- (10-10)-oriented AlN whose outermost Al atoms each carry one NH2 and whose outermost N atoms each carry one H, Zr atom (in C9H17N2Zr; bonded to 2 N and 5 C, and to 2 N of the surface) of the adsorbed product of the step N-H* + ZrCp(NMe2)3 → N-Zr(C5H5)(NMe2)2* + HNMe2, surface coverage 1.08 nm⁻²: r²SCAN+rVV10 (remark: the product may have lower forms) shortest bond length Zr-N 2.11 Å, longest bond length Zr-N 2.18 Å, shortest bond length Zr-C 2.53 Å, longest bond length Zr-C 2.62 Å, shortest bond length Zr-N (to the surface) 2.10 Å, longest bond length Zr-N (to the surface) 2.53 Å